First-principles data

## orthorhombic Ga3AlB2N6 (space group No. 38)
DFT-LDA results
effective mass of electrons: 0.34 m_e

## ScTaO4 (space group Cmc21)
DFT (PBEsol) results
remark: doubtful
effective mass of electrons: 2.06 m_e

## NaLiI6O16 (space group P-4), at 2.5 GPa
DFT (PBE) results
remark: doubtful
effective mass of electrons: 1.09 m_e

## hexagonal Na3Sb (space group No. 194), -1.5% biaxial strain in the (0001) plane
WC results
effective mass of electrons: 0.07 m_e

## defect chalcopyrite HgGa2Se4 (space group No. 82), +1.5% uniaxial strain along [001], other dimensions held
DFT (PBEsol) results
effective mass of electrons: 0.10 m_e

## BiSbSe2Te, sheet
DFT (PBE) results
effective mass of electrons: 0.11 m_e

## ScAlO3 (space group R32), -2% uniaxial strain along [0001]
vdW-DF results
remark: doubtful
effective mass of electrons: 1.99 m_e

## GaB3N2P2 (space group Pmm2), at 4 GPa
rVV10 results
effective mass of electrons: 0.46 m_e

## cubic Cd4TeS3 (space group No. 215), +1.6% uniaxial strain along [111]
DFT-LDA results
effective mass of electrons: 0.07 m_e

## cubic calcium titanium tin oxide (Ca2TiSnO6) (space group No. 225), on the lattice of Sr2TiSnO6
DFT (PBE) results
remark: doubtful
effective mass of electrons: 2.29 m_e

## cubic NaLiSiH6 (space group No. 216)
r2SCAN meta-GGA results
effective mass of electrons: 0.48 m_e

## orthorhombic indium gallium phosphide (In3GaP4) (space group No. 38), +1.5% biaxial strain in the (001) plane, other dimensions held
DFT-LDA results
effective mass of electrons: 0.04 m_e

## rhombohedral Zn7S4Se3 (space group No. 160), -0.8% biaxial strain in the (0001) plane
DFT (PBEsol) results
effective mass of electrons: 0.14 m_e

## diopside (CaMgSi2O6), +2% biaxial strain in the (001) plane, other dimensions held
r2SCAN meta-GGA results
effective mass of electrons: 0.45 m_e

## tetragonal sodium bismuth tin oxide (NaBiSn2O6) (space group No. 99), at 4.5 GPa
DFT (PBE) results
effective mass of electrons: 0.28 m_e

## hexagonal yttrium scandium oxide (YScO3) (space group No. 194), +1.6% uniaxial strain along [1-100]
DFT (PBE) results
effective mass of electrons: 0.94 m_e

## cubic cadmium zinc scandium oxide (CdZnSc4O8) (space group No. 216), on the lattice of CdZnIn4O8
DFT (PBEsol) results
effective mass of electrons: 0.35 m_e

## monoclinic indium gallium nitride (InGa3N4) (space group No. 7)
vdW-DF-cx results
effective mass of electrons: 0.10 m_e

## BaPbHf2O6 (space group P4/mmm), +1.6% biaxial strain in the (001) plane
DFT (PBEsol) results
effective mass of electrons: 0.42 m_e

## rhombohedral hafnium zirconium titanium oxide (Hf2ZrTiO8) (space group No. 160), at 4 GPa
DFT (PBE) results
effective mass of electrons: 2.51 m_e

## half-Heusler LiZnP, +2.25% uniaxial strain along [110]
SCAN results
effective mass of electrons: 0.33 m_e

## TlSe-type KInS2 (space group I4/mcm), on the lattice of TlInS2
WC results
effective mass of electrons: 0.29 m_e

## monoclinic scandium silver bromide (ScAgBr4) (space group No. 10)
vdW-DF-C09 results
remark: doubtful
effective mass of electrons: 1.42 m_e

## orthorhombic Na2Bi2O3Se (space group No. 44)
PBE+D3(BJ) results
remark: doubtful
effective mass of electrons: 0.58 m_e

## monoclinic zirconium chloride (ZrCl4) (space group No. 13), -4.5% uniaxial strain along [010]
PBE+D3(BJ) results
remark: doubtful
effective mass of electrons: 3.24 m_e

## tetragonal cesium lead iodide (CsPbI3) (space group No. 140), +3.6% uniaxial strain along [100]
AM05 results
effective mass of electrons: 0.18 m_e

## monoclinic tin tungsten oxide (SnWO5) (space group No. 9), -3% uniaxial strain along [010], other dimensions held
DFT (PBEsol) results
remark: doubtful
effective mass of electrons: 1.38 m_e

## rhombohedral potassium lithium bismuth oxide (KLi6BiO6) (space group No. 166), +1.5% uniaxial strain along [1-100], other dimensions held
GLLB-SC results
effective mass of electrons: 0.67 m_e

## trigonal Cd5Zn3S7Se (space group No. 156)
DFT (PBE) results
effective mass of electrons: 0.12 m_e

## WMoO4 (space group P-6m2)
PBE+D3(BJ) results
effective mass of electrons: 0.65 m_e

## cubic BaZrO3 (space group No. 221), -3% biaxial strain in the (001) plane
AM05 results
effective mass of electrons: 0.46 m_e

## Hf5SiN8 (space group F-43m)
SCAN results
effective mass of electrons: 0.30 m_e